Sr3IrO6 (R-3, #148), (01-12)-oriented surface, Sr termination above 2 O, Sr and 2 O, from the bulk band edges | r²SCAN | CBM depth below vacuum 2.85 eV
ordered Mg0.25Zn0.75Se (I-42m, #121), (110)-oriented surface, MgZnSe2 termination above Zn2Se2, from the bulk band edges | r²SCAN | CBM depth below vacuum 3.79 eV
9R-caesium nickel fluoride, (01-12)-oriented surface, a half layer of F termination above Cs, from the bulk band edges | r2SCAN+U | CBM depth below vacuum 1.68 eV
silver fluorophosphate (Ag2PO3F) (C2/c, #15), (001)-oriented surface, a half layer of Ag termination above F, from the bulk band edges | HSE06 | CBM depth below vacuum 4.82 eV
cupric tungstate (CuWO4) (P-1, #2), (100)-oriented surface, O termination above O, CuW, O, O and O, from the bulk band edges | r²SCAN | CBM depth below vacuum 5.81 eV
Ba3Si6O9N4 (P3), (10-10) surface, ending in O over SiO, from the bulk band edges | HSE06 | CBM depth below vacuum 0.83 eV
Ba3In2O6 (I4/mmm, #139), (101)-oriented surface, InO termination above O, from the bulk band edges | HSE06 | CBM depth below vacuum 2.79 eV
Nd3CuGeS7 (P63), (10-10) surface, ending in S over S and Nd, from the bulk band edges | r²SCAN (remark: 4f levels left out) | CBM depth below vacuum 3.80 eV
Ca3La2Si4 (P21/c, #14), (11-1)-oriented surface, a half layer of Ca termination above La, from the bulk band edges | HSE06 | CBM depth below vacuum 2.15 eV
ordered CdTe0.25Se0.75 (Pmm2, #25), (100)-oriented surface, Cd2TeSe termination above Cd2Se2, from the bulk band edges | r2SCAN+rVV10 | CBM depth below vacuum 4.89 eV
Ba3Fe2O5Te (P4/mmm, #123), (101)-oriented surface, a half layer of BaTe termination above O, from the bulk band edges | HSE06 | CBM depth below vacuum 2.16 eV
kesterite-type CZGeSe, (110)-oriented surface, CuZnSe2 termination above CuGeSe2, from the bulk band edges | r²SCAN | CBM depth below vacuum 5.27 eV
Ba2ZrS4 (I4/mmm, #139), (110)-oriented surface, a half layer of S termination above Ba2ZrS2, from the bulk band edges | r2SCAN+rVV10 | CBM depth below vacuum 4.93 eV
La2CuSbS5 (Ima2, #46), (100)-oriented surface, a half layer of LaSbS termination above 2 S, from the bulk band edges | HSE06 | CBM depth below vacuum 2.90 eV
ordered CdSn0.5Si0.5P2 (I-4, #82), (001)-oriented surface, a half layer of CdSn termination above 2 P, from the bulk band edges | HSE06 | CBM depth below vacuum 2.79 eV
half-Heusler LiAlSi, (311)-oriented surface, a half layer of Li termination above Si, from the bulk band edges | r²SCAN | CBM depth below vacuum 3.92 eV
erbium oxyselenide (Er2O2Se) (P-3m1, #164), (0001)-oriented surface, O termination above Er, from the bulk band edges | r²SCAN (remark: 4f levels left out) | CBM depth below vacuum 2.18 eV
BaVO2(SeO3)F (Pbca, #61), (010)-oriented surface, F termination above Ba, from the bulk band edges | r²SCAN | CBM depth below vacuum 2.95 eV
CuPtF6 (P-1), (01-1) surface, ending in half a plane of F over half a plane of F and 2 F, from the bulk band edges | r²SCAN | CBM depth below vacuum 7.32 eV
Ag2InBS4 (I-4, #82), (110)-oriented surface, AgBS2 termination above S, from the bulk band edges | HSE06 | CBM depth below vacuum 4.30 eV
V3O7 (C2/c), (001) surface, ending in O over O and V2O2, from the bulk band edges | r2SCAN+U | CBM depth below vacuum 5.59 eV
olivine-type Mg2SiSe4, (100)-oriented surface, Mg termination above 2 Se, from the bulk band edges | r²SCAN | CBM depth below vacuum 4.06 eV
zirconium monosulfide (ZrS) (I41md, #109), (101)-oriented surface, a half layer of S termination above Zr, from the bulk band edges | r²SCAN | CBM depth below vacuum 3.57 eV
C10H10Cl4MnN2 (C2/c, #15), (110)-oriented surface, HCl termination above Mn, from the bulk band edges | r2SCAN+rVV10 | CBM depth below vacuum 5.35 eV